Computed values

wurtzite Ga0.75Sc0.25N with 4.17% Gd on the cation sublattice, fully relaxed Ga34Sc12Gd2N48 supercell, one special quasi-random structure / DFT (PBEsol) (remark: the same calculation in r2SCAN+rVV10 missed its lab check) / optical permittivity perpendicular to c 6.29 / optical permittivity along c 6.44
gaseous SbH2(OEt)⁻, doublet, anion of: ethoxodihydridoantimony / ωB97X-D3(BJ) / shortest Sb-H distance (center to ligand) 1.720 Å / longest Sb-H distance (center to ligand) 1.810 Å / Sb-O distance 2.245 Å / H-Sb-H angle 85 degrees / smallest H-Sb-O angle 81 degrees / largest H-Sb-O angle 140 degrees
HCN/HfN(100) with mixed Hf/N termination / optB88-vdW//rev-vdW-DF2 (remark: the same calculation in rev-vdW-DF2 missed its lab check; the program warned about an electronic state) / adsorption energy (negative if bound) -1.94 eV / formation energy (against CH4(g), NH3(g) and H2(g)) 1.16 eV
H/Ge(100)-(2×1) with H-Ge-Ge-H dimers, etch step (*Ge)2(*GeH)GeH + CF2(g) → (*Ge)(*GeH)GeH-CF2-*Ge (CF2 inserting into the Ge-Ge back bond), 1.28 nm² surface cell / rev-vdW-DF2//r²SCAN+rVV10 (remark: not checked against measurements) / adsorption energy before reaction (negative if bound) -0.18 eV / reaction energy (from the separated reactants to the product) -1.35 eV
clean NiSi(010) slab (Miller indices referred to the Pnma cell with b shortest), Ru atom (in C10H10Ru; bonded to H and 9 C, and to Si of the surface) of reacted RuCp2 (rearranged), θ = 0.89 nm⁻² / r²SCAN on r²SCAN+rVV10 geometries (remark: the thin slab distorts; the surface is metastable, as it has a lower form; other products may be lower) / Bader charge of Ru (ground state) 0.55 e / Bader charge of Ru (with the core hole, counting its charge) 0.22 e / adsorbate's gain of Bader electrons with the core hole (which overstates the charge transfer) 0.91
HfO2/SiO2/Si0.75Ge0.25(001) (channel strained to Si), Si atom (bonded to 3 Si at 2.36 to 2.38 Å and 1 Ge at 2.43 Å; 5.6 Å from the defect's centre; 1.8 Å into the Si0.75Ge0.25 from the Si0.75Ge0.25/SiO2 interface at the channel's upper face) at interstitial H (charge -1; 1.4 Å into the amorphous SiO2 from the Si0.75Ge0.25/SiO2 interface at the channel's upper face) in a stack / HSE06 ΔSCF (remark: atoms' shifts narrowly missed their lab check; one small model of the interface; the alloy is an ordered stand-in; the frozen core made Si's shifts 12% too large in test molecules) / core-level Si 2p binding-energy shift (relative to the mean line inside the Si0.75Ge0.25 without the defect) -0.36 eV
TiO2 (rutile, P4₂/mnm, clean (110) surface), reaction Ti(acac)2* + Hacac(g) → Ti(acac)3* + H* (on O) at a top Ti atom (originally bonded to 5 O), 1.15 nm² surface cell / r²SCAN+rVV10 (remark: not checked against measurements; a state may be metastable; crowded by its periodic images; sensitive to the slab's thickness) / reaction energy of the ligand's uptake -1.25 eV
N vacancy near the interface of a Si3N4 layer on the polar faces of GaN, 1.4 Å into the amorphous Si3N4 from interface 2, the N face, (000-1), of GaN against Si3N4, total charge +2, reaction: H in the N vacancy → the vacancy + H on a nearby anion / HISS (remark: one path at one site in one model; not checked against measurements) / forward barrier 1.34 eV / reverse barrier 2.95 eV / reaction energy (final less initial state) -1.60 eV
MgZn2-type Re2Zr, at the r2SCAN equilibrium geometry / HSE06 + Boltzmann transport with a constant mean free path (remark: not checked against measurements) / transverse orbital magnetoresistance Δρ/ρ (averaged over three axes, with field times mean free path at 100 T nm) 0.96 % / transverse orbital magnetoresistance Δρ/ρ (averaged over three axes, with field times mean free path at 1000 T nm) 33 % / longitudinal orbital magnetoresistance Δρ/ρ (averaged over three axes, with field times mean free path at 100 T nm) 0.30 % / longitudinal orbital magnetoresistance Δρ/ρ (averaged over three axes, with field times mean free path at 1000 T nm) 6.3 %
scandium monosilicide(0 0 1) (#63), axes: 4.0 × 9.9 × 3.7 Å / RPBE//rev-vdW-DF2 (remark: not checked against measurements) / work function 3.57 eV
reaction Ni(iPr-amd)2* → Ni(CH3CH(CH3)NC(CH2)NCH(CH3)CH3)(iPr-amd)* + H* on Si-terminated NiSi2(111), iPr-amd: N,N'-diisopropylacetamidinate / rev-vdW-DF2 (remark: this method puts whole depositions too far uphill) / reaction energy (each species adsorbed separately) -0.52 eV
aqueous conversion of [Cu(CN)2(H2O)2]⁻ (roughly seesaw, singlet, ligand bound by 2 C) to [Cu(CN)2(H2O)]⁻ (T-shaped, singlet, ligand bound by 2 C), balanced by liquid water; ligand, in any protonation state: cyanide / PBE0-D3(BJ)/SMD//B3LYP-D4 with no outer waters (remark: not checked against measurements) / standard Gibbs energy change at 25 °C -13.6 kJ/mol